DFT results

Task: estimate the ωB97M-V//r²SCAN+rVV10 result for W(CO)6 on aminated monoclinic-phase HfO2(001), 3.8 μ₂-NH2 and 3.8 μ₂-OH per nm² (coverage 0.95 per nm², reacted: WC6H2NO6 (with NH2 from the surface, on Hf)) (remark: not checked against measurements; the surface is metastable, as it has a lower form; other products may be lower).
Answer: ΔE_ads, reactive, from the gas phase (exothermic < 0) -0.89 eV